DFT results

Within MACE-MPA-0 (machine-learned potential), SrAg2Se2 (strontium silver selenide) in P-3m1, No. 164 is found to have a lowest optical phonon at the zone centre (negative if imaginary) of 49.70 cm⁻¹.

Within DFT (r2SCAN), intermetallic NbPd2 in Immm, No. 71 is found to have a density of states within about 0.2 eV of the Fermi level of 0.589 states/eV per atom and a mean Fermi velocity of 5.709 10⁵ m/s.

RuTeF in P3m1 was studied in hybrid DFT (HSE06) (remark: doubtful), where its calculated band gap equals 0.8 eV.

Within HISS, intermetallic In2PdNi in P4/mmm, No. 123 is found to have a volume of 16 Å³/atom.

La2Pd3 in Immm was studied in DFT-PBEsol, where its bulk modulus equals 97 GPa.

Within DFT-PBEsol, MgBeZnTe3 (magnesium beryllium zinc telluride) in P3m1, No. 156 is found to have a formation energy of -0.5 eV/atom.

Within rMS-RPBEl, Mg2CdZnO4 in P-4m2 (+3% biaxial strain in the (001) plane) is found to have a calculated smallest direct gap of 1.582 eV.

intermetallic BaPt3 in R-3m, No. 166 (-1.5% uniaxial strain along [11-20]) was studied in BEEF-vdW, where its calculated band gap equals 0.0 eV.

Ge3Si11 in R3m (+2.4% uniaxial strain along [1-100]) was studied in DFT (r2SCAN) (remark: without LO-TO splitting), where its highest zone-center phonon frequency equals 500 cm-1.

S7SeSn2Ta2 in P3m1, No. 156 (+1.5% uniaxial strain along [11-20]) was studied in MVS, where its density of states within about 0.4 eV of the Fermi level equals 0.293 states/eV per atom.

Within SG4, intermetallic MoRhCu2 in P4/mmm, No. 123 (on the lattice of TiRhCu2) is found to have a density of states within about 0.2 eV of the Fermi level of 1.176 states/eV per atom and a mean Fermi velocity of 3.009 10⁵ m/s.

Within r2SCAN+D3(BJ), AgNa2ORbS in Pmn2_1, No. 31 (remark: doubtful) is found to have a hole mass (harmonic mean over directions) of 2.282 m_e.